## Al(N(CH3)2)F adsorbed on Al-terminated γ-TiAl(110)
rev-vdW-DF2 results
shortest bond from adsorbate Al to surface Ti: 2.64 Å
shortest bond from adsorbate Al to surface Al: 2.75 Å
shortest bond from adsorbate N to surface Al: 2.01 Å
Al-N bond length within the adsorbate: 1.97 Å
C-N bond length within the adsorbate: 1.48 Å
Al-F bond length within the adsorbate: 1.69 Å